DFT results

crystal & symmetry & theory & result \\
\hline
Pd6InTe2 & P-62m & r²SCAN & mean Pd Bader volume 17.7 Å³; mean In Bader volume 15.0 Å³; mean Te Bader volume 20.4 Å³ \\
Sc₃ZrCo & C2/m, No. 12 & r²SCAN & mean Sc Bader volume 14.5 Å³; mean Zr Bader volume 33.4 Å³; mean Co Bader volume 27.1 Å³ \\
CsNaAsCl6 & P312 & r2SCAN+rVV10 & mean Cs Bader volume 38.9 Å³; mean Na Bader volume 9.0 Å³; mean As Bader volume 11.8 Å³; mean Cl Bader volume 33.4 Å³ \\
K₃TlMn₂Cl₉ & P3̄m1, No. 164 & r2SCAN+U+rVV10 & mean K Bader volume 24.1 Å³; mean Tl Bader volume 22.6 Å³; mean Mn Bader volume 10.6 Å³; mean Cl Bader volume 32.3 Å³ \\
Sc4Au5In & P4/mmm & r²SCAN & mean Sc Bader volume 10.9 Å³; mean Au Bader volume 26.5 Å³; mean In Bader volume 19.5 Å³ \\
CaNiAl₃ & I4mm, No. 107 & r²SCAN & mean Ca Bader volume 13.9 Å³; mean Ni Bader volume 28.7 Å³; mean Al Bader volume 16.5 Å³ \\
ScPdAu & Cmcm, No. 63 & r²SCAN & mean Sc Bader volume 10.4 Å³; mean Pd Bader volume 19.4 Å³; mean Au Bader volume 23.5 Å³ \\
MnAuTe₂ & R3̄m, No. 166 & r2SCAN+rVV10 & mean Mn Bader volume 12.7 Å³; mean Au Bader volume 34.0 Å³; mean Te Bader volume 33.3 Å³ \\